First-principles data

[r2SCAN+rVV10] As49Te51 glass (at.%) (remark: a learned potential made the glass): mass density (ρ) = 5.36 g/cm^3
[r2SCAN+rVV10] amorphous Hf65Zr35 oxynitride with 39% N (remark: a learned potential made the glass): mass density (ρ) = 8.368 g/cm^3, Young's modulus = 161.307 GPa, mean cationic coordination number ⟨CN⟩ = 5.986, average bond length = 2.137 Å, formation energy per atom (E_form) = -2.880 eV per atom